DFT results

Q: What does PET-OMAD-S (machine-learned potential) give for IrPtSi (iridium platinum silicide) (F-43m)?
A: The bulk modulus is 243 GPa.

Q: What does DFT-HSE06 give for the intermetallic MgPtCuIn(110) surface (F-43m) (11.2 Å film)?
A: The density of states within about 0.2 eV of the Fermi level is 0.293 states/eV per atom.

Q: What does DFT-r2SCAN give for a neutral As monovacancy (V_{As}) (site 3 of 3) in ordered In₀.₈Ga₀.₂As₀.₆Sb₀.₄ (Cm) (30-atom cell, from the pure elements)?
A: The formation energy is 2.68 eV.

Task: estimate the DFT-r2SCAN result for the (100) surface of Ti6Ni2N (C2/m) (15.1 Å film).
Answer: mean distance to the nearest neighbour 2.225 Å, distance between the film's outermost nuclei 15.34 Å and shortest distance between two atoms 2.041 Å

Q: What does r2SCAN+rVV10 give for a Zn substitutional on Ni (Zn_{Ni}) in intermetallic Ir₂CoNi (I4/mmm) (1 in 8) (remark: doubtful)?
A: The net spin moment of the cell is 32.02 μB.

Task: estimate the rVV10 result for a free-standing 2D crystal of ordered ZrSe₀.₅Te₁.₅ (P-3m1) (3 layers).
Answer: density of states within about 0.2 eV of the Fermi level 0.213 states/eV per atom

Q: What does EAM (force field) give for TiMo5PtAl (Pmm2)?
A: The bulk modulus is 208 GPa.

Q: What does DFT-r2SCAN give for BaScCuS₃ (barium scandium copper sulfide) (Cmcm)?
A: The lattice constant a is 3.897 Å, the lattice constant b is 13.45 Å and the lattice constant c is 9.812 Å.

Task: estimate the MACE-MPA-0 (machine-learned potential) result for a Sc substitutional on Pt (Sc_{Pt}) in half-Heusler PtTiGe (1 in 8).
Answer: substitution energy 4.39 eV

Task: estimate the BEEF-vdW result for neutral antisite Ge on the Ru sublattice (Ge_{Ru}) in CeRu₂Ge₂ (cerium ruthenium germanide) (I4/mmm) (25-atom cell, from the pure elements) (remark: doubtful: it includes the strain energy of another functional's geometry).
Answer: formation energy 1.95 eV

Q: What does DFT-r2SCAN give for a neutral Sc monovacancy (V_{Sc}) (next to 1 As, 3 Bi and 2 P) in ordered Sc₂P₀.₅As₀.₅Bi (P2/m) (32-atom cell)?
A: The mean outward shift of the defect site's first shell of neighbours is -0.039 Å and the largest shift of a host atom is 0.250 Å.

Task: estimate the rMS-RPBEl result for intermetallic Sr₂Pd₂Ga (C2/c) (remark: doubtful: it includes the strain energy of another functional's geometry).
Answer: formation energy -0.63 eV/atom

Task: estimate the HISS result for the intermetallic Co₄ZnGa₃(110) surface (P4/mmm) (8.0 Å film) (remark: doubtful: it includes the strain energy of another functional's geometry).
Answer: surface energy -0.48 J/m2

Q: What does mBJ give for Zn₂SnSe₄ (zinc tin selenide) (P-42m)?
A: The computed widest gap near the Fermi level is 1.200 eV and the computed gap between filled and empty levels is 1.200 eV.

Task: estimate the DFT-r2SCAN result for the (001) surface of Ti3TaMo8 (Immm) (14.3 Å film).
Answer: density of states within about 0.2 eV of the Fermi level 0.940 states/eV per atom

Task: estimate the DFT-PBEsol result for intermetallic Mg₃Y₃Au₂Ga (P-62m).
Answer: volume 22.1 Å³/atom